DFT results

| Crystal | Symmetry | Case | Method | Remark | ΔE_sub [eV] |
|---|---|---|---|---|---|
| Cd1 Mg1 O6 Zn4 | P3m1 | gallium atom occupying a zinc lattice site (site 4 of 4), on 1 of 12 sublattice sites | PBE+D3 | doubtful: it includes the strain energy of another functional's geometry | -1.22 |
| Cd1 Mg3 O6 Zn2 | P31m | lithium atom occupying a zinc lattice site, on 1 of 6 sublattice sites | PET-OMat-S (machine-learned potential) | - | 0.39 |
| Ta4SeS | P4mm | P substituting for S, 1 in 4 | PET-OMAD-S (machine-learned potential) | - | 0.60 |
| Li | Im-3m | Y substituting for Li, 1 in 54 | MACE-MPA-0 (machine-learned potential) | - | 0.69 |
| A15 Nb₃Al | - | tungsten atom occupying a niobium lattice site, on 1 of 24 sublattice sites | MACE-MPA-0 (machine-learned potential) | - | 0.06 |
| BaPtSi3 | I4mm | K substituting for Ba, 1 in 5 | GGA-PBEsol | - | 1.95 |
| CuPt-ordered GaAlAs2 | R3m | Ge substituting for Ga, 1 in 7 | GGA-PBEsol | - | 1.35 |
| Mg2Pb3SnS6 | P3m1 | Te substituting for S (site 2 of 6), 1 in 18 | GGA-PBE | - | 0.87 |